DFT results

transition-state theory on rev-vdW-DF2//r2SCAN+rVV10 (no better than guessing on published processes) gives the initial uptake of MoO2Cl2 after the inhibitor butylphosphonic acid (100 Pa; a full layer wherever it stays) on bare Mo(110) vs. monoclinic ZrO$_{2}$(-111) hydroxylated to 4.5 nm⁻² bridging OH (precursor partial pressure 10 Pa) (remark: this method missed its lab check on sticking probabilities; first steps on ideal surfaces, not a film's selectivity; this approach missed its lab check on selectivity; uptake on ZrO2 is rough) a log10 of the uptake rate on Mo(110) over that on ZrO2 (250 °C) of -20.3.